First-principles data

r²SCAN+rVV10//rev-vdW-DF2 predicts that the reaction N2H4* + Cl* → NH2NH* + HCl* on Ir(111) precovered with 7.8 Cl per nm² (1.03 nm² cell) (remark: the same calculation in rev-vdW-DF2 missed its lab check on clean surfaces' barriers; the barrier may be too high, as the path starts above the reactants' lowest state; the layer rearranges into a higher form than its reference, and a lower one may exist; the search may have missed a lower arrangement of the layer) has a reverse barrier height, Eb,rev, from products at infinite separation on the surface of 0.26 eV.
DFT (r2SCAN) predicts that Te incorporated on the As sublattice complexed with Be incorporated on the Al sublattice in aluminium arsenide (AlAs) (charge 0, C3v symmetry, atom: the defect's Be, with 3 As and 1 Te as neighbours) has a single-atom spring constant k_max along the stiffest direction with all other atoms clamped of 7.51 eV/Å², an on-site force constant along the intermediate principal axis (all other atoms fixed) of 7.50 eV/Å² and a minimum principal value of the onsite force-constant tensor Φii (all other atoms clamped) of 4.44 eV/Å².